Simulation summary

- Ni₂CoGa (F4̄3m): PBEsol+SOC net magnetic moment 0.4 μB per atom